Computed values

Crystal	Space group	Case	Theory	Remark	Result
Si3C	P3m1	(11-20) surface, 5.1 Å film	PBE+D3(BJ)	-	work function φ 5.31 eV
CuZrTa	I4mm, tetragonal	neutral Zr vacancy (VZr), supercell size: 27 atoms	DFT-PBEsol	-	average nearest-neighbor outward relaxation at the defect site -0.061 Å; greatest distance moved by any host atom 0.212 Å
ordered CaSn0.5Ge0.5	-	(010) film, ≈9-Å-thick layer with the outermost Ca substituted by Ba, indices in the ordered crystal's lattice basis	optB88-vdW	-	mean density of states in a window of roughly ±0.2 eV centred on EF 0.642 states/eV per atom
GeC	R-3m, rhombohedral	(11-20) surface plane, 6.5-Å-thick slab	DFT (LDA)	-	work function φ 4.89 eV
CaKCO3F	P-6m2, hexagonal	(11-20) surface plane, 12.9-Å-thick slab	DFT-r2SCAN	-	VBM depth below vacuum 6.02 eV
ordered W0.5Mo0.5N	P-6m2, hexagonal	(11-20) surface plane, 7.1-Å-thick slab	DFT-PBE	-	work function φ 4.45 eV
Ga2InSc6N9	P-31m, trigonal	-	DFT (LDA)	-	calculated electronic band gap 0.83 eV
SnGeO4	Cmmm	(010) surface, 9.8 Å film	HSE06@PBE	-	EA 6.06 eV
Zn2CaP2	P-3m1, trigonal	(11-20) surface plane, 8.0-Å-thick slab	DFT-r2SCAN	-	EA 2.75 eV
ordered GaTe0.5Se0.5	-	sheet	DFT-r2SCAN	doubtful	VBM depth below vacuum 5.71 eV
ThCr2Si2-type Pd2LaAs2	-	(100) surface plane, 12.7-Å-thick slab	DFT (LDA)	-	average nearest-neighbor distance ⟨dNN⟩ 2.597 Å; separation of the film's two opposite outermost atomic planes 11.02 Å; shortest interatomic distance 2.434 Å
CsRbClI	R3m	(11-20) surface, 10.2 Å film	LAK	-	calculated smallest direct gap 3.946 eV
In3Te4	Fd-3m	-	PBE+D3	-	mean density of states in a window of roughly ±0.4 eV centred on EF 0.337 states/eV per atom
MnSe	P63/mmc	(10-10) surface, 9.8 Å film	DFT-PBE	not the ground state	mean density of states in a window of roughly ±0.2 eV centred on EF 0.573 states/eV per atom; spin polarisation near the Fermi level 18.51 %; largest local spin magnetic moment μ_spin 4.273 μB
SnCu2Ag	P21/m, monoclinic	-	DFT-PBE	-	length of lattice vector a 4.995 Å; cell length b 4.493 Å; c-axis lattice parameter 5.807 Å; density 9.018 g/cm3; average nearest-neighbor distance ⟨dNN⟩ 2.688 Å; lattice angle β of the conventional cell 91.66 deg
Ge3Si	P63mc	(10-10) surface, 13.6 Å film, hydrogen-capped	HSE06@PBE	-	calculated smallest direct gap 1.337 eV